{"compound": "SiH3N(CH3)2 adsorbed on Si-terminated IrSi(011) (axes b < a < c) precovered with 2.5 CH2CHCH2 per nm²", "system": "1.57 nm² cell", "method": "r2SCAN+rVV10//rev-vdW-DF2", "remark": "the same calculation in rev-vdW-DF2 missed its lab check on clean surfaces; the layer rearranges into a higher form than its reference, and a lower one may exist; it may split as it lands; a pose with a barely broken bond is lower; an adsorbed state may be short-lived", "change in adsorption energy from the clean surface (positive if weaker) [eV]": 1.22}
{"compound": "cluster of 5 Mg atoms on Ta(110)", "system": "lowest form found, unreacted with the surface", "method": "r2SCAN+rVV10", "remark": "this method missed its lab check", "binding energy per atom against isolated adatoms (positive if bound) [eV]": -0.04, "energy per atom relative to the bulk metal [eV]": -0.51, "binding energy per atom against free atoms (positive if bound) [eV]": 2.32, "energy to split into adsorbed clusters of 3 and 2 atoms [eV]": 0.01}
{"compound": "TiAl", "space_group": "P4/mmm", "system": "Br trapped at a vacancy of Al", "method": "RPBE on rescaled r2SCAN geometries", "remark": "not checked against measurements; run without spin, though r2SCAN would give the crystal moments", "log10 of the vacancies per host atom needed to trap half of the Br (100 °C)": -58.8, "log10 of the vacancies per host atom needed to trap half of the Br (400 °C)": -33.3, "log10 of the vacancies per host atom needed to trap half of the Br (800 °C)": -21.5}
{"compound": "interstitial oxygen just below the silicon-terminated (021) surface of ZrSi2", "system": "axes c < a < b, the most weakly bound atom of an adsorbed layer of 4.9 O atoms/nm² (3 per cell), with the others left on the surface, most stable site up to 2.58 Å deep", "method": "BEEF-vdW on rescaled rev-vdW-DF2 geometries", "remark": "the same calculation in rev-vdW-DF2 missed its lab check on pure metals", "energy relative to O on the surface [eV]": 1.17}
{"compound": "α-cristobalite SiO2 (101) slab, NH2 coverage 4.9 nm⁻²", "system": "etch step (*O)SiF3 + HF(g) + H2O(g) → *OH + H2O(g) + SiF4(g) (HF breaking the last Si-O back bond, with H2O as the proton's relay; once the site has reacted with 2 HF), 1.63 nm² cell", "method": "HSE06-D3(BJ)//r2SCAN+rVV10 with a ωB97M-V cluster correction", "remark": "not checked against measurements; a better way to the gas may need less; the surface is metastable, as it has a lower form", "desorption energy of both gaseous products [eV]": 0.86}
{"compound": "an O vacancy with added N near the interface of amorphous HfO2 on amorphous In2O3", "system": "1.3 Å into the amorphous In2O3 from interface 1", "method": "DFT-HSE06", "remark": "one site in one model; shallow levels aren't counted; the passivant doesn't stay bonded at the defect; the defect moves or rebonds away from this site; includes a wider rearrangement of the stack; a more oxidized form may be more stable", "stable charge with the Fermi level at the VBM of amorphous In2O3 [e]": 5, "stable charge with the Fermi level at the CBM of amorphous In2O3 [e]": 4}
{"compound": "otherwise H-covered 3C-SiC(001)-2×1", "system": "reaction H(g) + CH3* → CH4(g) (abstraction by a radical) at a surface Si atom, a neighbouring Si bears H, 1.52 nm² cell", "method": "rev-vdW-DF2//r2SCAN+rVV10", "remark": "r2SCAN+rVV10 missed its lab check on barriers; a higher saddle may lie on the way", "transition-state energy (relative to the separated reactants) [eV]": 0.54, "reverse barrier (from the adsorbed products) [eV]": 2.02}
{"compound": "C on Si's site near the interface of SiO2 on 4H-SiC(11-20)", "system": "0.6 Å into the amorphous SiO2 from interface 2, at a site bonded to 1 C + 3 O, Fermi level at the VBM of 4H-SiC, against graphite and Si", "method": "HISS", "remark": "one site in one model; involves a charge that breaks a bond of the interface's own; its depth differs with its charge; not checked against measurements", "formation energy (charge -2) [eV]": 11.87}